* quartz (silicon dioxide) (P3₂21), Hᵢ-Oᵢ pair, N↑ − N↓ equivalent to 0 μB at q = +1 and 1 μB at q = 0, higher-lying local minimum at q = 0: HSE06 (remark: a lower electronic state was found; one vibration describes it poorly; such values missed their lab check) electron–phonon coupling strength (Huang–Rhys factor) in charge state +1, from the geometry of charge state 0 65, 1D effective phonon energy ħΩ, charge +1, +1/0 CCD 47 meV, electron–phonon coupling strength (Huang–Rhys factor) in charge state 0, from the geometry of charge state +1 130, 1D effective phonon energy ħΩ, charge 0, +1/0 CCD 38 meV
* beta-silicon nitride, B_{Si}-Hᵢ pair, N↑ − N↓ equivalent to 0 μB at q = 0 and 1 μB at q = -1, higher-lying local minimum at q = 0: DD-r²SCAN (remark: a lower electronic state was found; one charge is never the lowest (negative U); one vibration describes it poorly; from an extrapolated curve; such values missed their lab check) electron–phonon coupling strength (Huang–Rhys factor) in charge state -1, from the geometry of charge state 0 38
* monoclinic hafnium dioxide, C_{O}, O site surrounded by 4 Hf atoms averaging 2.20 Å away, m_tot(q = 0) = 0 μB, m_tot(q = -1) = 1 μB: HISS (remark: one charge is never the lowest (negative U); a lower electronic state was found; one vibration describes it poorly; from an extrapolated curve; such values missed their lab check) electron–phonon coupling strength (Huang–Rhys factor) in charge state -1, from the geometry of charge state 0 110
* α-Al2O3 (R-3c), Ir on Al's site, net spin 2 μB at charge -2 and 1 μB at charge -3: HSE06 (remark: one charge is never the lowest (negative U); the spin is unsure; one vibration describes it poorly; from an extrapolated curve; such values missed their lab check) electron–phonon coupling strength (Huang–Rhys factor) in charge state -3, from the geometry of charge state -2 96
* IGZO (P2/m), P_{O}, ordered cation arrangement, at the O site with 2 Ga and 2 Zn nearest neighbours, mean distance 2.03 Å, net magnetization 0 μB in charge state +1 and 1 μB in charge state 0, metastable structure in charge state +1: HISS (remark: one charge is never the lowest (negative U); one vibration describes it poorly; such values missed their lab check) electron–phonon coupling strength (Huang–Rhys factor) in charge state +1, from the geometry of charge state 0 41, 1D effective phonon energy ħΩ, charge +1, +1/0 CCD 36 meV, 1D effective phonon energy ħΩ, charge 0, +1/0 CCD 23 meV, luminescence band width at 0 K for capture of a hole by the defect with charge 0 0.34 eV
* alpha-gallium(III) nitride, Ge_{N}, N↑ − N↓ equivalent to 1 μB at q = +4 and 2 μB at q = +3, higher-lying local minimum at q = +4: DD-r²SCAN (remark: it has rearranged away from the named sites; one charge is never the lowest (negative U); the same atoms are lower as another defect; the spin is unsure; one vibration describes it poorly; such values missed their lab check) electron–phonon coupling strength (Huang–Rhys factor) in charge state +4, from the geometry of charge state +3 34, 1D effective phonon energy ħΩ, charge +4, +4/+3 CCD 20 meV, electron–phonon coupling strength (Huang–Rhys factor) in charge state +3, from the geometry of charge state +4 84, 1D effective phonon energy ħΩ, charge +3, +4/+3 CCD 22 meV, PL FWHM (0 K, electron capture, initial charge +4) 0.39 eV
* monoclinic ZrO2 (P21/c), Rh on Zr's site, net spin 1 μB at charge -4 and 0 μB at charge -5, in a metastable form at charge -5: HISS (remark: one charge is never the lowest (negative U); it has rearranged away from the named sites; a lower electronic state was found; one vibration describes it poorly; such values missed their lab check) electron–phonon coupling strength (Huang–Rhys factor) in charge state -4, from the geometry of charge state -5 74, 1D effective phonon energy ħΩ, charge -4, -4/-5 CCD 16 meV, electron–phonon coupling strength (Huang–Rhys factor) in charge state -5, from the geometry of charge state -4 87, 1D effective phonon energy ħΩ, charge -5, -4/-5 CCD 20 meV
* diamond cubic Si (Fd-3m), interstitial Ge, net spin 1 μB at charge +1 and 0 μB at charge 0, in a metastable form at charge 0: DD-r²SCAN (remark: one charge is never the lowest (negative U); one vibration describes it poorly; such values missed their lab check) electron–phonon coupling strength (Huang–Rhys factor) in charge state +1, from the geometry of charge state 0 39, 1D effective phonon energy ħΩ, charge +1, +1/0 CCD 12 meV, 1D effective phonon energy ħΩ, charge 0, +1/0 CCD 8 meV
* wurtzite aluminum nitride (P6₃mc), N_{Al}, N↑ − N↓ equivalent to 1 μB at q = -3 and 0 μB at q = -4, higher-lying local minimum at q = -3: r2SCAN (remark: an unsure charge correction; one vibration describes it poorly; such values missed their lab check) electron–phonon coupling strength (Huang–Rhys factor) in charge state -3, from the geometry of charge state -4 29, 1D effective phonon energy ħΩ, charge -3, -3/-4 CCD 46 meV, electron–phonon coupling strength (Huang–Rhys factor) in charge state -4, from the geometry of charge state -3 20, 1D effective phonon energy ħΩ, charge -4, -3/-4 CCD 50 meV, luminescence band width at 0 K for capture of a hole by the defect with charge -4 0.42 eV
* β-gallia (C2/m), C_{O}, O site surrounded by 3 Ga atoms averaging 1.87 Å away, m_tot(q = +5) = 1 μB, m_tot(q = +4) = 0 μB: r2SCAN (remark: it has rearranged away from the named sites; the same atoms are lower as another defect; an unsure charge correction; one vibration describes it poorly; one charge would lose its carrier to a band; from an extrapolated curve; such values missed their lab check) electron–phonon coupling strength (Huang–Rhys factor) in charge state +5, from the geometry of charge state +4 45
* sinoite (disilicon dinitride oxide), Hᵢ, total magnetic moment 0 μB for q = +1 and 1 μB for q = 0: HISS (remark: a lower electronic state was found; one charge is never the lowest (negative U); one vibration describes it poorly; such values missed their lab check) electron–phonon coupling strength (Huang–Rhys factor) in charge state +1, from the geometry of charge state 0 17, 1D effective phonon energy ħΩ, charge +1, +1/0 CCD 354 meV, 1D effective phonon energy ħΩ, charge 0, +1/0 CCD 63 meV